First-principles data

r²SCAN+rVV10 gives Sr2PbI6 in C2/m a volume of 44 Å³ per atom.